{"compound": "RbYIn2I6", "space_group": "R3", "system": "neutral Y interstitial, 30-atom cell, from the pure elements", "method": "LDA", "remark": "doubtful: it includes the strain energy of another functional's geometry", "defect formation energy [eV]": 0.1}
{"compound": "Mg₆In₂N", "space_group": "Fm3̄m", "system": "(1 1 1) slab, 20.4 Å film", "method": "optB86b-vdW", "E_vac − E_F [eV]": 4.0}
{"compound": "Hg₂OCl", "space_group": "P1̄", "system": "Ga_Hg (2-fold site), 1 in 16", "method": "HSE06", "remark": "doubtful: it includes the strain energy of another functional's geometry", "energy of substitution [eV]": -1.1}
{"compound": "Nb₂TiMoC₄", "space_group": "I4̄m2", "method": "v2-sregTM", "density of states within about 0.4 eV of the Fermi energy [states/eV per atom]": 0.421}
{"compound": "Hg₃ZnSe₄", "space_group": "I4̄2m", "system": "(1 0 0) slab, 12.0 Å film", "method": "GAM", "valence band maximum below the vacuum level [eV]": 5.8}
{"compound": "Na₂LiNb₃Rh₃In₃", "space_group": "Imm2", "method": "HSE06", "Debye temperature Θ_D from the average sound velocity [K]": 357.9}
{"compound": "YbCu₄Cd", "space_group": "F4̄3m", "system": "neutral Yb_Cd, 24-atom cell", "method": "r²SCAN", "remark": "doubtful: the average over energy may be far from the value at the Fermi level itself, and can even change the other way", "density of states within about 0.4 eV of the Fermi energy [states/eV per atom]": 2.076}
{"compound": "BaVO3Cl", "space_group": "Pnma", "system": "S substituting for O (2-fold site), 1 in 24", "method": "r²SCAN+D3(BJ)-ATM", "remark": "doubtful: it includes the strain energy of another functional's geometry", "energy of substitution [eV]": 3.0}
{"compound": "BaZrAs₂O₈", "space_group": "P3̄", "system": "Sb_As, 1 in 6", "method": "HSE06", "calculated largest energy gap near the Fermi level [eV]": 5.271, "calculated energy of the lowest unoccupied state relative to the highest occupied state [eV]": 5.271}
{"compound": "Ta₂Pd₁₈InGa₃", "space_group": "I4/mmm", "method": "PBEsol", "density of states within about 0.4 eV of the Fermi energy [states/eV per atom]": 0.457, "ΔE_mix vs. I4/mmm TaPd₉Ga₂ and I4/mmm TaPd₉In₂ [meV per atom]": 3.906}
{"compound": "Ag₂ZnAlTe₄", "space_group": "I4̄", "system": "Sn_Al, 1 in 4", "method": "r²SCAN+SOC", "remark": "doubtful: it includes the strain energy of another functional's geometry", "energy of substitution [eV]": 0.5}
{"compound": "BiSbSSeTe", "space_group": "C2/m", "method": "r²SCAN+D3(BJ)", "crystallographic density D_x [g cm⁻³]": 6.522, "mean nearest-neighbour distance [angstrom]": 2.842, "a [angstrom]": 19.80, "b [angstrom]": 4.123, "lattice constant c [angstrom]": 7.147, "β angle of the conventional unit cell [deg]": 96.38}